DFT results

PBEsol ΔSCF on HSE06 geometries gives a Si atom (bonded to 4 N at 1.68 to 1.82 Å; 3.1 Å from the defect's centre; 6.9 Å into the amorphous Si3N4 from the interface) at an N vacancy (charge -1; 4.6 Å into the amorphous Si3N4 from the interface) in a stack of SiO2/Si3N4 interface (remark: atoms' shifts narrowly missed their lab check; one small model of the interface; the frozen core made Si's shifts 12% too large in test molecules) a core-level shift (CLS) of Si 2p from its mean binding energy inside the pristine (defect-free) amorphous Si3N4 of -0.05 eV, a Si 2p binding energy shift due to initial-state effects, relative to the line averaged over the interior of the amorphous Si3N4 before the defect is introduced of -0.02 eV and a core-hole screening part of the silicon 2p XPS peak shift from the mean position inside the defect-free amorphous Si3N4 layer of -0.03 eV.

LAK on r2SCAN geometries predicts that an O atom (bonded to 2 Ga and 1 Zn at 1.85 to 2.08 Å) in amorphous phase of In-Ga-Zn-O with 1:1:2 cation stoichiometry (defect-free, quenched sample 6) (remark: such values missed their lab check; a learned potential made the glass) has a NQCC C_Q for ¹⁷O of -3.79 MHz.

PBE0-D3(BJ) predicts that gaseous Al(N(CH3)2)2(iPr-amd) (iPr-amd: N,N'-diisopropylacetamidinate) has a closest aluminum-nitrogen contact between central atom and ligand of 1.795 Å, a largest central-atom-to-ligand Al-N bond distance of 1.937 Å, an intrinsic atomic orbital charge of the central Al atom of 1.16 e and a QTAIM charge on the central Al atom of 2.48 e.

RPBE//rev-vdW-DF2 predicts that the reaction Al(C2H5)F* → Al(C2H5)* + F* on Al-terminated RuAl(100) (remark: this method puts whole depositions too far uphill) has a ΔE of reaction with adsorbates at infinite separation of 0.56 eV.

ωB97M-V//ωB97X-D3(BJ) predicts that gaseous MoCl(NCMe) (name: (acetonitrile)chloromolybdenum) (remark: the doublet is spin-contaminated, so the true gap may differ much; a ground state's spin is unsure) has a sextet-to-doublet electronic energy change of 0.51 eV.

scalar-relativistic Hartree-Fock predicts that an isolated neutral Co–Co atom pair (lowest electronic state found, relative to the separate atoms) (remark: not checked against measurements) has an interaction energy at a separation of 2 Å of 3.058 eV.

RPBE predicts that cluster of 6 Pd atoms on Ru(0001) (unreacted with the surface) (remark: the same calculation in r2SCAN+rVV10 missed its lab check; a larger cell may hold a lower, longer shape) has an energy of the heaped or upright form less the flat-lying form of 1.28 eV.

ωB97X-D3(BJ) gives gaseous Mg(tBu)Cl⁻ (doublet, anion of: (tert-butyl)chloromagnesium) a Mg Hirshfeld charge of 0.05 e, a t-butyl Hirshfeld charge of -0.55 e, a Cl Hirshfeld charge of -0.50 e, a Hirshfeld spin population ρ_spin(Mg) of 0.81, a Hirshfeld spin population on the tert-butyl ligand of 0.15 and a Hirshfeld spin population ρ_spin(Cl) of 0.04.